Pd2Si (P-62m) (0.2 at.% excess Pd) was studied in r2SCAN + dilute-defect thermodynamics (remark: this method missed its lab check on diffusion in compounds; the crystal distorts easily, so it may depend on the cell), where its in-plane (⟂ c) effective diffusion activation energy at 300 °C, Pd vacancy mechanism, including formation and migration terms equals 2.32 eV and its Q$_{eff}$ (E$_{f}$ + E$_{m}$) for diffusion via Pd interstitials, ⊥ c, 300 °C equals 0.44 eV.